DFT results

According to r2SCAN, Mo$_3$Nb$_8$CoO$_{32}$ (space group No. 1) has a density of 4.35 g/cm3, a decomposition energy (negative if stable) of 82 meV per atom and an atomization energy per atom of 6.13 eV atom⁻¹. At the r2SCAN+rVV10 level, NiRb$_2$O$_2$ (space group No. 139) shows a largest atom-resolved magnetic moment of 1.27 Bohr magnetons, a saturation magnetization of 0.00 T and an energy of the lowest non-ferromagnetic order relative to the ferromagnetic state of -5 meV per magnetic atom.